r2SCAN+rVV10 gives Cs2SnI6 double perovskite (element: Cs) a minimum r2SCAN+vdW frequency of the Γ-point optical and cell-doubling zone-boundary phonons of 14 cm-1. r2SCAN+rVV10 predicts that Cs2Rb3AgSb2 (R3m) has a minimum r2SCAN+vdW frequency of the Γ-point optical and cell-doubling zone-boundary phonons of 11 cm-1.